* a-InGaZnO<sub>4</sub> containing one V_O (cooling rate = 3 K/ps), 168-atom sample no. 7: HISS + transition-state theory with r2SCAN prefactors (remark: a learned potential made the glass; not checked against measurements) activation energy of the defect diffusion coefficient, charge +2, 100–400 °C 1.71 eV, lg(D<sub>0</sub> / cm² s⁻¹), charge state +2, Arrhenius fit over 100–400 °C -1.4